Simulation summary

DFT (r2SCAN) predicts that nitrogen replacing oxygen (N_{O}) (site 4 of 4) in HfWO4 (No. 7) (1 in every 16 substituted) has a DOS within ~0.4 eV of EF of 0.348 states/eV per atom.
DFT (LDA) gives Te substituting for P (4-fold site) in InBP2 (R3m) (1 in 14) a DOS within ~0.4 eV of EF of 0.206 states/eV per atom.
DFT-PBE predicts that a neutral oxygen monovacancy (V_{O}) in corundum-type Ga2O3 (40-atom simulation cell, Ga-rich chemical potentials) has an E_form of 1.5 eV.
DFT-PBEsol gives C1b MnCoSb (remark: doubtful: the average over energy may be far from the value at the Fermi level itself, and can even change the other way) a spin polarization near the Fermi level of 69.08 %.
DFT (r2SCAN) predicts that ordered Sn0.5Ge0.5(11-20) (No. 194) (d_slab = 6.2 Å) has a workfunction of 4.5 eV.
DFT (r2SCAN) gives ordered Si0.75Ge0.25 (No. 115) an average volume per atom of 21 Å³/atom.
DFT-PBE gives Al3As3N8 (Pm) a DOS within ~0.4 eV of EF of 0.044 states/eV per atom.
DFT-PBEsol predicts that FeCoNi(100) (No. 107) (d_slab = 4.9 Å) has a ⟨dNN⟩ of 2.342 Å, a vertical distance between the film's topmost and bottommost nuclei of 3.523 Å and a shortest interatomic distance d_min of 2.265 Å.
PW91 gives BaSi2 (No. 191) a DOS within ~0.2 eV of EF of 0.582 states/eV per atom.
DFT-PBEsol predicts that the (110) surface of AuAgIn (F-43m) (4.5 Å film) has a DOS within ~0.2 eV of EF of 0.389 states/eV per atom.
MACE-MPA-0 (machine-learned potential) predicts that a two-dimensional (2D) nanosheet of YBi3O4Cl4 has a heat of formation of -1.9 eV atom⁻¹.
DFT-PBE predicts that the (010) surface of Ni2GeSi (Pmn21) (5.3 Å film) has a ⟨dNN⟩ of 2.355 Å, a vertical distance between the film's topmost and bottommost nuclei of 4.594 Å and a shortest interatomic distance d_min of 2.295 Å.
AM05 gives a neutral nitrogen monovacancy (V_{N}) in cubic GaN (32-atom simulation cell) a computed maximum gap around the Fermi energy of 2.512 eV and a computed HOMO-LUMO gap of 0.000 eV. Experiment gives undoped GaN (cubic, F-43m) a band gap of 3.3 eV.
DFT-PBE gives Pb substituting for Ga (site 1 of 2) in defect chalcopyrite ZnGa2S4 (I-4) (1 in 10) an a-axis lattice constant of 5.365 Å, a c-axis length of 10.76 Å, an average nearest-neighbor distance at the 4-coordinate dopant site of 2.674 Å and a per-atom volume change ΔV/V0 of 2.065 %.
r2SCAN+rVV10 predicts that ordered Mg0.5Zn0.5Te(11-20) (No. 156) (d_slab = 6.7 Å) has an E_vac − E_VBM of 5.9 eV.
PET-OMat-S (machine-learned potential) gives a two-dimensional (2D) nanosheet of CuGaSTe (No. 6) (number of layers: 1) (remark: doubtful: it includes the strain energy of another functional's geometry) a heat of formation of -0.2 eV atom⁻¹.